| Crystal | Symmetry | System | Functional | Mean outward shift of the defect site's first shell of neighbours [Å] | Largest shift of a host atom [Å] |
|---|---|---|---|---|---|
| In5Al3N8 | Cm | neutral N vacancy (site 6 of 8), 32-atom cell | PBEsol | 0.042 | 0.307 |
| trigonal TiZrS4 | P-3m1, no. 164 | neutral vacancy on the titanium sublattice, 24-atom supercell | PBE+D3(BJ) | -0.022 | 0.099 |
| ZnSiO3 | R32 | neutral Zn vacancy, 40-atom cell | PBE | 0.061 | 0.375 |
| triclinic Bi4S3Te3 | P-1, no. 2 | neutral sulfur on the tellurium site (3-fold site), 30-atom supercell | PBE+D3(BJ) | -0.034 | 0.064 |
| tetragonal YScN2 | P4/mmm, no. 123 | neutral vacancy on the nitrogen sublattice (next to 4 Sc and 2 Y), 32-atom supercell | PBEsol | 0.094 | 0.142 |
| Hf2TiN3 | C2/m | neutral Hf vacancy (site 1 of 2), 36-atom cell | PBE | 0.073 | 0.106 |
| tetragonal NiFeLi2O4 | I-4m2, no. 119 | neutral iron on the lithium site (site 1 of 2), 32-atom supercell | LDA | -0.112 | 0.178 |
| CsCl-type CsH | Pm-3m, no. 221 | neutral vacancy on the cesium sublattice, 32-atom supercell | PBE | 0.142 | 0.387 |
| InGaAl2O6 | R3 | neutral Al-on-In antisite, 40-atom cell | PBEsol | -0.162 | 0.234 |
| GeSb2Te4 | R3m | neutral Ge vacancy, 28-atom cell | rev-vdW-DF2 | -0.030 | 0.203 |
| trigonal SnZrS3Se | P3m1, no. 156 | neutral selenium on the tin site, 24-atom supercell | r2SCAN+D3(BJ) | -0.012 | 0.047 |
| monoclinic BiSb3Se3Te3 | Cm, no. 8 | neutral vacancy on the selenium sublattice (next to 3 Sb), 30-atom supercell | rev-vdW-DF2 | -0.086 | 0.111 |